First-principles data

The H(i)-Pt(Si) associate in Si (charge -1, C1 but nearly Cs symmetry, local vibrational mode: the 3rd highest of 3, a bend or wag of H across its bond to Pt) was studied in RPBE at r2SCAN's lattice (remark: the ground state's spin is unsure), where its harmonic vibrational frequency (64-site supercell, single k-point) equals 582 cm^-1.

Sn(Zr) in monoclinic ZrO2 was studied in r2SCAN (remark: this charge state isn't settled), where its shortest Sn–O bond length, q = +2 equals 2.03 Å, its Δr(Sn) from the lattice site, q = +2 equals 0.21 Å, its shortest Sn–O bond length, q = +1 equals 2.04 Å and its Δr(Sn) from the lattice site, q = +1 equals 0.13 Å.

Within r2SCAN+rVV10//rev-vdW-DF2, the dissociation of adsorbed CH3CH(C)CH3 into adsorbed CH3C(C)CH3 and H on the Al/Co-terminated CoAl(110) surface (remark: not checked against measurements; the slab's lower magnetic state isn't used) is found to have a reaction energy for separately adsorbed reactants and products of -0.34 eV.

Within r2SCAN, an O atom (neighbours Zn at 1.96 Å (which has 3 O), Zn at 1.98 Å (4 O), Zn at 2.05 Å (4 O), Zn at 2.18 Å (4 O); 2.46 Å from the defect) at an O vacancy (charge +1; the missing O was bonded to 4 Zn; nearest metals Zn at 1.9 Å, Zn at 2.1 Å, Zn at 2.3 Å, Zn at 2.4 Å and Zn at 3.4 Å) in amorphous ternary oxide containing indium and zinc in a mole ratio of 1 to 3 (remark: not checked against measurements; a learned potential made the glass; the structure isn't a minimum in HSE06; it may ionize in a larger cell; this form is never the stable one in HSE06) is found to have an isotropic ¹⁷O hyperfine constant a_iso of -69.6 MHz, a principal value of A(¹⁷O) with the smallest magnitude of -61.9 MHz, an intermediate-magnitude principal value of the ¹⁷O hyperfine tensor of -62.5 MHz and a ¹⁷O hyperfine principal value (largest in magnitude) of -84.2 MHz.

Within LDA, an anatase-phase TiO2/GeO2 superlattice with (001) interfaces (period of 2 + 2 cation planes, relaxed to zero stress) (remark: not checked against measurements) is found to have an energy relative to 0.5 anatase TiO2 + 0.5 rutile GeO2 of 161.6 meV per formula unit.

Si3Ge (P-4m2) doped with gallium to 7.5×10²⁰ cm⁻³ (2.08% of the silicon sites) (ordered alloy, periodic array of neutral dopants, site beside 2 Si and 2 Ge, at the undoped r2SCAN lattice, site symmetry mm2, no spin-orbit coupling) was studied in HSE06 on r2SCAN geometries (remark: this method missed its lab check; another form is close in energy, and other methods may prefer it), where its optical (conductivity) effective mass of holes equals 0.345 mₑ and its ħω_p equals 1.73 eV.

S(Si) in FeSi-type RuSi in P213 was studied in r2SCAN, where its net atomic charge of S from Bader analysis, defect charge state +2 equals -0.49 e.

the gas-phase dissociation ZnEt(NH2) → Zn(NH2) + C2H5 was studied in ωB97M-V//ωB97X-D3(BJ) (remark: not checked against measurements), where its bond cleavage energy at 0 K equals 3.00 eV.